Formula, Symmetry, Method, Volume [Å³ per atom]
TiGeO4, Cmmm, DFT (PBEsol), 9.9
ordered Hf0.25Zr0.75S2, C222, GFN1-xTB (tight binding), 24.2